Calculated properties

r2SCAN meta-GGA gives YCu3Zn2 (Cmmm) an electronic density of states at the Fermi level N(E_F) of 0.53 per eV per atom.
r2SCAN meta-GGA gives La5Fe2Ag (No. 140) an electronic density of states at the Fermi level N(E_F) of 1.01 per eV per atom.
r2SCAN meta-GGA gives Ag3Zn (No. 12) an electronic density of states at the Fermi level N(E_F) of 0.26 per eV per atom.
r2SCAN+U gives CsPu2F8 (No. 12) an electronic density of states at the Fermi level N(E_F) of 0.69 per eV per atom.
r2SCAN meta-GGA predicts that Sc2TaAg (No. 123) has an electronic density of states at the Fermi level N(E_F) of 0.99 per eV per atom.
r2SCAN meta-GGA gives HfCo (Cmcm) an electronic density of states at the Fermi level N(E_F) of 0.33 per eV per atom.
r2SCAN meta-GGA predicts that Ce2TaMoN6 (P21/c) has an electronic density of states at the Fermi level N(E_F) of 0.40 per eV per atom.
r2SCAN+U predicts that NaCuPtO4 (No. 12) has an electronic density of states at the Fermi level N(E_F) of 0.23 per eV per atom.
r2SCAN meta-GGA predicts that SrNi4Ge6 (I-42m) has an electronic density of states at the Fermi level N(E_F) of 0.47 per eV per atom.
r2SCAN meta-GGA predicts that MgNi2Ga2 (No. 127) has an electronic density of states at the Fermi level N(E_F) of 0.28 per eV per atom.
r2SCAN meta-GGA gives Y2Ga8Al (No. 123) an electronic density of states at the Fermi level N(E_F) of 0.35 per eV per atom.
r2SCAN meta-GGA predicts that Ca2Zn3Ga4Si (No. 115) has an electronic density of states at the Fermi level N(E_F) of 0.20 per eV per atom.
r2SCAN meta-GGA predicts that Mg2Mn3TiS8 (C2/m) has an electronic density of states at the Fermi level N(E_F) of 0.22 per eV per atom.
r2SCAN meta-GGA gives Mg4RuIrSi2 (No. 187) an electronic density of states at the Fermi level N(E_F) of 0.43 per eV per atom.
r2SCAN meta-GGA predicts that ZrNiRhPt (No. 47) has an electronic density of states at the Fermi level N(E_F) of 0.47 per eV per atom.
r2SCAN meta-GGA gives NpFeCoP2 (No. 119) an electronic density of states at the Fermi level N(E_F) of 0.33 per eV per atom.
r2SCAN meta-GGA predicts that Zr3CoNiRhAl3 (No. 174) has an electronic density of states at the Fermi level N(E_F) of 0.51 per eV per atom.
r2SCAN meta-GGA predicts that Mg5PdAu2Sn2 (No. 127) has an electronic density of states at the Fermi level N(E_F) of 0.30 per eV per atom.
r2SCAN meta-GGA predicts that Nb7Ga3 (No. 12) has an electronic density of states at the Fermi level N(E_F) of 0.61 per eV per atom.
r2SCAN meta-GGA gives Pt2SnSi (Pmmn) an electronic density of states at the Fermi level N(E_F) of 0.31 per eV per atom.
r2SCAN meta-GGA gives CaAu5Zn (No. 119) an electronic density of states at the Fermi level N(E_F) of 0.30 per eV per atom.
r2SCAN meta-GGA predicts that YNi3Cu9 (No. 12) has an electronic density of states at the Fermi level N(E_F) of 0.45 per eV per atom.
r2SCAN+U predicts that Sr7CaMn2Fe6O24 (Amm2) has an electronic density of states at the Fermi level N(E_F) of 0.12 per eV per atom.
r2SCAN meta-GGA gives CaLaRhCu (No. 38) an electronic density of states at the Fermi level N(E_F) of 0.54 per eV per atom.